Computed values

Formula	Case	Method	C–As bond length before bond breaking [Å]
InAs (001) (beta2(2x4) reconstruction, otherwise clean)	reaction C2H5* → C2H5(g) (desorption of a radical) at a surface As atom, a neighbouring As bears nothing, the dimer is a top one, 2.96 nm² cell	r²SCAN+rVV10	1.98